DFT results

alpha-Ge, Ti substitutional (Ti_Ge), at the measured lattice, charge 0, atom: Ge with 3 Ge at 2.45 Å and 1 Ti at 2.52 Å, 2.5 Å from the defect by HSE06 ΔSCF on r²SCAN geometries (remark: such values missed their lab check; one k-point can split like atoms by about 0.3 eV) → EB(Ge 2p) − EB(Ge 2p, perfect crystal) -0.49 eV